Simulation summary

* tungsten (110) surface, bare before adsorption, with 10.6 × 10¹⁴ F atoms/cm² adsorbed, 0.85 nm² cell: r2SCAN+rVV10 number of cleaved back bonds in the supercell 0.0
* HNEt2 adsorbed on hydroxylated monoclinic HfO2(-111), with 2.3 terminal OH and 2.3 bridging OH per nm², coverage 0.76 per nm², intact: ωB97M-V//r2SCAN+rVV10 (remark: not checked against measurements) electronic adsorption energy ΔE_ads, exothermic negative -1.59 eV
* GaMe3 adsorbed on fluorinated bixbyite In2O3(111), with 3.4 bridging F per nm², coverage 0.56 per nm², intact: RPBE-D3//r2SCAN+rVV10 (remark: not checked against measurements; at best metastable, as a reacted form is lower in r2SCAN+rVV10) electronic adsorption energy ΔE_ads, exothermic negative -0.78 eV
* alpha-quartz silica (P3221), arsenic–fluorine defect pair (As_Si–F_O), charge -1, spin 1/2, about C1 symmetry, nucleus: O with 1 Si at 1.60 Å and 1 As at 1.83 Å, 1.83 Å from the atom with the most spin: r2SCAN on HSE06 geometries (remark: this charge is never the stable one; in a test radical the isotropic part was over 25% off the all-electron value) a_iso(¹⁷O) -9.84 MHz, anisotropic ¹⁷O hyperfine coupling constant b (A∥ = a + 2b) -7.39 MHz
* amorphous InGaZnO4, O atom (bonded to 4 In at 2.14 to 2.40 Å), defect-free, quenched sample 8: LAK on r2SCAN geometries (remark: such values missed their lab check; a learned potential made the glass) ¹⁷O QCC (C_Q) -1.66 MHz
* clean Ru(0001) surface, band of the Hf-Cl stretch of Cl bonded to Hf and Ru (2 modes per cell) at the reacting site after the step HfCl4 → HfCl3* + Cl*, 1.0 nm² cell: r2SCAN+rVV10 (remark: such values missed their lab check in r2SCAN+rVV10; the product may have lower forms) min. harmonic freq. in the band 310 1/cm, highest harmonic frequency in the band 316 1/cm
* ligand-exchange intermediate for RhF6(g) + Al(CH3)3(g) → Rh(CH3)F5(g) + Al(CH3)2F(g), quartet, whose only reacting bonds are the old Rh-F and the new Al-F: PW6B95-D3(BJ)//ωB97X-D3(BJ) (remark: not checked against measurements) H − H(separated reactants) at 298 K -374.5 kJ/mol
* decomposition of surface-bound CH2CHCCH to surface-bound CH2CHCC and hydrogen adatom on Mo(110): optB88-vdW//rev-vdW-DF2 (remark: not checked against measurements) reaction energy at infinite separation of the adsorbed species 0.00 eV
* a-InGaZnO (In:Ga:Zn = 1:3:2) with one O atom replaced by N, at an O site originally bonded to Ga at 1.84 Å, Zn at 1.89 Å, In at 2.16 Å: DD-PBE0 (remark: a learned potential made the glass; not checked against measurements, and a related check on crystals missed; one site in one model; may include the glass's own relaxation) (+/−) CTL below the CBM 1.59 eV, (+/−) CTL above the VBM 2.33 eV
* beta-silicon nitride, magnesium-on-silicon substitution, in its lowest form at each charge: DD-r2SCAN (remark: not checked against measurements) V_rel (q = 0) 10.3 Å^3
* ordered Hf0.5Zr0.5O2 (P-1), chromium-on-hafnium substitution, an ordered alloy: r2SCAN with HSE06 band edges (remark: less sure for a partly filled d or f shell; the host's gap may be too narrow; this method missed its lab check) (−/2−) CTL above the VBM 4.68 eV, (−/2−) CTL below the CBM 0.70 eV
* 4H-SiC (P63mc), interstitial Cu, 4H polytype, charge +1: DFT (r2SCAN) smallest eigenvalue of the on-site force-constant matrix of Cu 14.8 eV/Å², intermediate principal on-site spring constant k_mid of copper 15.0 eV/Å², on-site force constant of Cu along the stiffest direction 15.0 eV/Å²